DFT results

DFT-r2SCAN predicts that interstitial Br in OsAl (Pm-3m) (most stable site, Br next to 2 Al and 4 Os) has a ħω_min of the three Br normal modes (frozen host) of 33 meV, a Br vibrational energy ħω (middle of three modes, frozen host lattice) of 33 meV and an energy of the highest of the three local vibrational modes of Br in a frozen host lattice of 35 meV.
DFT-r2SCAN predicts that interstitial Br diffusion in cubic aluminum (#225) (highest saddle point for 3D diffusion, Br coordinated by 8 Al, host Al displaced from lattice sites) has a lower local-mode energy ħω_⊥ of bromine transverse to the path (frozen host) of 18 meV and a higher vibrational energy ħω of Br perpendicular to the migration path (host atoms fixed) of 26 meV.